Simulation summary

Formula & Case & Theory & Remark & Principal ²⁰⁷Pb hyperfine value (smallest in size) [MHz] & Principal ²⁰⁷Pb hyperfine value (middle in size) [MHz] & Principal ²⁰⁷Pb hyperfine value (largest in size) [MHz] \\
\hline
zinc oxide (ZnO) & Pb_Zn center, charge +1, spin 1/2, about C3v symmetry, nucleus: Pb with 4 O at 2.17 to 2.19 Å, part of the defect and with the most spin & DFT-HSE06 & the isotropic part lacks core polarization & 26652 & 26652 & 26660 \\